Calculated properties

monoclinic Ga1 In1 O4 Zn1 (space group P2/m), pair made of substitutional lithium on the zinc site and substitutional tin on the indium site, Ga and Zn ordered in rows, charge 0, on the In site with 6 O at 2.17 to 2.23 Å, atom: Sn with 6 O at 2.05 to 2.14 Å, part of the defect by DFT-r2SCAN -> net Bader charge on Sn in the ground state 2.48 e
SiO2 (amorphous), one NH3 molecule, at one supercell's bottleneck, ringed by 9 Si and 9 O atoms and centred 2.17 Å from the nearest atom of the empty host, with a closest H–O contact of 2.05 Å by r²SCAN+rVV10 (remark: not checked against measurements; a learned potential made the glass) -> gas permeation barrier, taken as the maximum insertion energy along the easiest path through the glass with respect to the free gas 0.20 eV, energy barrier for diffusion along the easiest path through the glass (highest point minus lowest-energy site) 0.77 eV, change in the permeation barrier due to zero-point motion 0.13 eV